Simulation summary

At the HSE06+SOC level, In0.125Al0.3125Ga0.5625Sb/Al0.375Ga0.625Sb on GaSb(110) shows a conduction band offset of Al<sub>0.375</sub>Ga<sub>0.625</sub>Sb with respect to In<sub>0.125</sub>Al<sub>0.3125</sub>Ga<sub>0.5625</sub>Sb of 0.054 eV, a valence band offset of In<sub>0.125</sub>Al<sub>0.3125</sub>Ga<sub>0.5625</sub>Sb with respect to Al<sub>0.375</sub>Ga<sub>0.625</sub>Sb of 0.092 eV, a theoretical E<sub>g</sub>(In<sub>0.125</sub>Al<sub>0.3125</sub>Ga<sub>0.5625</sub>Sb) of 0.901 eV and a theoretical E<sub>g</sub>(Al<sub>0.375</sub>Ga<sub>0.625</sub>Sb) of 1.047 eV. According to r²SCAN+rVV10, Bi2Se3 on SnS (remark: unreliable, as it has next to no gap) has a binding energy per unit area of 17.72 meV/Å², an interface spacing of 3.231 angstrom and a potential step due to the interface dipole of 0.24 eV. At the r²SCAN+rVV10 with HSE06 band edges level, Sb(0001) on ZnF2(100) (rutile structure) shows an n-type Schottky barrier of 0.67 eV. At the r²SCAN+rVV10 level, a potassium chloride (100) [Fm-3m]/Zr<sub>3</sub>GeO<sub>8</sub>(001) [I-42m] stack shows a W<sub>sep</sub> of 0.30 J/m2, a shortest interatomic distance across the interface of 2.75 angstrom and an interface dipole potential step ΔV of -1.34 eV. At the r2SCAN level, amorphous Si<sub>0.6</sub>La<sub>0.4</sub>O<sub>1.31</sub>N<sub>0.33</sub>/silicon (remark: a learned potential made the glass; this method failed its lab check) shows a mass density of the insulator of 4.180 g/cc and an ε<sub>inf</sub> (insulator) of 3.260. According to r²SCAN+rVV10 with HSE06 band edges, Cu<sub>2</sub>CdSiTe<sub>4</sub>(001) [I-42m] with a zinc orthostannate (001) [Imma] [spinel (100)] overlayer has a valence band offset of Zn<sub>2</sub>SnO<sub>4</sub> with respect to Cu<sub>2</sub>CdSiTe<sub>4</sub> of -1.96 eV and a conduction band offset of Zn<sub>2</sub>SnO<sub>4</sub> with respect to Cu<sub>2</sub>CdSiTe<sub>4</sub> of -0.28 eV. At the r²SCAN with hybrid band edges level, amorphous La<sub>0.6</sub>Si<sub>0.4</sub>O<sub>1.03</sub>N<sub>0.44</sub>/gallium nitride (remark: a learned potential made the glass) shows a hole injection barrier of -0.434 eV. According to r2SCAN, Ir<sub>2</sub>Si deposited on silicon(110), with interfacial S has an interfacial energy σ of -0.40 J/m2.